Simulation summary

Task: estimate the r²SCAN+rVV10 result for the etch step SOCl2(g) → Cl (on 2 La) + SOCl (on 1 La and 1 O), with the surface's La-O formed (SOCl2 breaking its S-Cl bond) on hexagonal La$_{2}$O$_{3}$(0001) with no adsorbates (in-plane cell area of 1.20 nm²).
Answer: ΔZPE_rxn (separated reactants → product) 0.07 eV

Q: What does r²SCAN+rVV10 give for the etch step SF4(g) → 2 F (each on 1 Hf) + SF2 (on 1 O), with the surface's O-Hf formed, and Hf-O and Hf-O parted (SF4 breaking its S-F bond) on bare amorphous HfO2 (1.19 nm² cell) (remark: one patch of a glass that a learned potential made)?
A: The ΔE$_{ZPE}$ for the reaction, from isolated reactants to product is 0.00 eV.